DFT results

1. gaseous MoCp2H, name: bis(cyclopentadienyl)hydridomolybdenum: PBE0-D3(BJ)//ωB97X-D3(BJ) (remark: not checked against measurements) IE_v 6.12 eV, adiabatic ionization potential 5.99 eV, vertical electron affinity (VEA) 0.42 eV, adiabatic electron affinity Eea 0.57 eV, anion vertical electron detachment energy (VEDE) 0.61 eV
2. gaseous Si(OMe)3(OAc), name: (acetato)trimethoxysilane: r2SCAN-D4//ωB97X-D3(BJ) (remark: not checked against measurements) IE_v 9.29 eV, adiabatic ionization potential 8.88 eV
3. gaseous CHF2CN, name: difluoroacetonitrile: r2SCAN-D4//ωB97X-D3(BJ) (remark: this method's mean absolute error is over its lab check's limit) IE_v 13.03 eV
4. gaseous BFCl, name: chlorofluoroboron: CCSD(T)//ωB97X-D3(BJ) (remark: not checked against measurements) IE_v 9.47 eV, vertical electron affinity (VEA) 0.79 eV, adiabatic electron affinity Eea 1.42 eV, anion vertical electron detachment energy (VEDE) 2.37 eV
5. gaseous Al(O2CH)3, name: tris(formato)aluminium: r2SCAN-D4//ωB97X-D3(BJ) (remark: not checked against measurements; an electronic state is unsure) IE_v 10.89 eV
6. gaseous RuI(CO), name: carbonyliodoruthenium: r2SCAN-D4//ωB97X-D3(BJ) (remark: not checked against measurements; a ground state's spin is unsure) IE_v 8.47 eV, adiabatic ionization potential 8.00 eV, adiabatic electron affinity Eea 2.72 eV
7. gaseous Ti(NH2)(NMe2), name: amido(dimethylamido)titanium: PBE0-D3(BJ)//ωB97X-D3(BJ) (remark: not checked against measurements; a structure keeps a stray imaginary mode) IE_v 6.09 eV, adiabatic ionization potential 6.01 eV, vertical electron affinity (VEA) 0.20 eV, adiabatic electron affinity Eea 0.27 eV
8. gaseous ZrFCl, name: chlorofluorozirconium: ωB97M-V//ωB97X-D3(BJ) (remark: not a one-electron transition, so may not be a spectrum's first strong band) IE_v 7.29 eV
9. gaseous TeS2, name: tellurium disulfide: PBE0-D3(BJ)//ωB97X-D3(BJ) (remark: not checked against measurements) IE_v 9.29 eV, adiabatic ionization energy (rearranged cation) 8.31 eV, vertical electron affinity (VEA) 2.55 eV, anion vertical electron detachment energy (VEDE) 2.73 eV
10. gaseous BeCl, name: beryllium monochloride: PBE0-D3(BJ)//ωB97X-D3(BJ) (remark: not checked against measurements) IE_v 8.88 eV, adiabatic ionization potential 8.79 eV, vertical electron affinity (VEA) 0.96 eV, adiabatic electron affinity Eea 1.05 eV, anion vertical electron detachment energy (VEDE) 1.19 eV
11. gaseous ZrCl2(OMe), name: dichloro(methoxo)zirconium: ωB97M-V//ωB97X-D3(BJ) (remark: not checked against measurements) IE_v 7.38 eV, adiabatic ionization potential 7.17 eV, vertical electron affinity (VEA) 0.85 eV, adiabatic electron affinity Eea 0.95 eV, anion vertical electron detachment energy (VEDE) 0.99 eV
12. gaseous SbCl2, name: antimony dichloride: r2SCAN-D4//ωB97X-D3(BJ) (remark: not checked against measurements) IE_v 8.38 eV, adiabatic ionization potential 8.33 eV, vertical electron affinity (VEA) 1.50 eV